Within ωB97X-D3(BJ), gaseous PhSH⁺ (doublet, cation of: benzenethiol) is found to have a carbon–sulfur bond length of 1.688 Å, a sulfur–hydrogen bond length of 1.348 Å, a shortest C–C bond length of 1.376 Å, a d_max(C–C bond) of 1.434 Å and a carbon–hydrogen bond length of 1.093 Å.